We ran r2SCAN on Ta₂Mn₂NbNi in #12 and found that its density is 12.17 g/cm3, its mean distance to the closest neighbouring atom is 2.567 Å, its Nb–neighbour distance averaged over the 6 closest atoms is 2.441 Å and its Mn–neighbour distance averaged over the 6 closest atoms is 2.461 Å.

When SrAl6 in P4/mmm is calculated with r2SCAN, the density is 2.684 g/cm3, the mean distance to the closest neighbouring atom is 2.692 Å, the cell parameter a is 4.346 Å, the c is 8.173 Å and the Al–neighbour distance averaged over the 3 closest atoms is 2.620 Å.

When ordered Ir₂Te₁.₂₅S₁.₇₅ in #1 is calculated with PBEsol, the density is 10.77 g/cm3, the mean distance to the closest neighbouring atom is 2.418 Å, the cell parameter a is 6.384 Å, the length of lattice vector b is 6.528 Å, the c is 8.881 Å and the S–neighbour distance averaged over the 4 closest atoms is 2.477 Å.

We ran PBEsol on NiPdTi₂ in #6 and found that its density is 7.677 g/cm3, its mean distance to the closest neighbouring atom is 2.596 Å, its Ni–neighbour distance averaged over the 11 closest atoms is 2.681 Å and its Pd–neighbour distance averaged over the 11 closest atoms is 2.681 Å.

When AlGaSb2O8 in Cm is calculated with HSE06, the density is 5.360 g/cm3, the mean distance to the closest neighbouring atom is 1.879 Å, the cell parameter a is 12.30 Å, the length of lattice vector b is 3.849 Å, the c is 6.414 Å and the lattice angle β of the conventional cell is 107.2 degrees.

When ordered CdSe₀.₅S₀.₅ in #65 is calculated with PBEsol, the density is 5.002 g/cm3, the mean distance to the closest neighbouring atom is 2.547 Å, the cell parameter a is 10.10 Å, the length of lattice vector b is 10.42 Å, the c is 4.238 Å and the Se–neighbour distance averaged over the 4 closest atoms is 2.637 Å.

We ran HSE06 on CuAgSb₂S₄ in #31 and found that its density is 5.021 g/cm3, its mean distance to the closest neighbouring atom is 2.396 Å, its cell parameter a is 3.840 Å, its length of lattice vector b is 6.180 Å, its c is 15.14 Å and its Cu–neighbour distance averaged over the 4 closest atoms is 2.355 Å.

When ordered ScZrFeSi₁.₅Ge₀.₅ in #8 is calculated with r2SCAN, the density is 5.551 g/cm3, the mean distance to the closest neighbouring atom is 2.463 Å, the cell parameter a is 9.893 Å, the length of lattice vector b is 3.931 Å, the c is 9.515 Å and the lattice angle β of the conventional cell is 119.0 degrees.

When BaSr₂Lu₄O₉ in #155 is calculated with HSE06, the density is 7.602 g/cm3, the mean distance to the closest neighbouring atom is 2.252 Å, the cell parameter a is 5.923 Å, the c is 24.94 Å, the Ba–neighbour distance averaged over the 3 closest atoms is 2.609 Å and the Sr–neighbour distance averaged over the 3 closest atoms is 2.561 Å.

When Co2Ag5Al in P4mm is calculated with r2SCAN, the density is 9.266 g/cm3, the mean distance to the closest neighbouring atom is 2.679 Å, the cell parameter a is 2.849 Å, the c is 15.11 Å and the Ag–neighbour distance averaged over the 12 closest atoms is 2.850 Å.

We ran PBEsol on ordered Ba₀.₅Sr₀.₅Al₂O₄ in #1 and found that its density is 3.827 g/cm3, its mean distance to the closest neighbouring atom is 1.874 Å, its cell parameter a is 5.135 Å, its length of lattice vector b is 5.164 Å, its c is 8.648 Å and its Sr–neighbour distance averaged over the 5 closest atoms is 2.602 Å.

We ran PBEsol on La₄B₂O₃N₂ in #8 and found that its density is 6.947 g/cm3, its mean distance to the closest neighbouring atom is 1.932 Å, its cell parameter a is 12.29 Å, its length of lattice vector b is 3.655 Å, its c is 9.070 Å and its lattice angle β of the conventional cell is 129.9 degrees.

When Mg4Te3S in Cm is calculated with HSE06, the density is 3.481 g/cm3, the mean distance to the closest neighbouring atom is 2.627 Å, the cell parameter a is 16.29 Å, the length of lattice vector b is 4.436 Å, the c is 7.662 Å and the lattice angle β of the conventional cell is 118.0 degrees.

When Cu2RhTi2Al in I4/mmm is calculated with r2SCAN, the density is 7.004 g/cm3, the mean distance to the closest neighbouring atom is 2.593 Å, the cell parameter a is 4.187 Å, the c is 19.09 Å, the Al–neighbour distance averaged over the 14 closest atoms is 2.788 Å and the Ti–neighbour distance averaged over the 14 closest atoms is 2.811 Å.

We ran r2SCAN on MgCdHf2Bi2 in Cmcm and found that its density is 10.31 g/cm3, its mean distance to the closest neighbouring atom is 3.046 Å, its c is 6.269 Å, its Mg–neighbour distance averaged over the 9 closest atoms is 3.134 Å and its Cd–neighbour distance averaged over the 9 closest atoms is 3.108 Å.

When La₆SbBiAs₄ in #5 is calculated with PBEsol, the density is 6.665 g/cm3, the mean distance to the closest neighbouring atom is 3.064 Å, the cell parameter a is 7.664 Å, the length of lattice vector b is 13.24 Å, the c is 7.622 Å and the lattice angle β of the conventional cell is 109.4 degrees.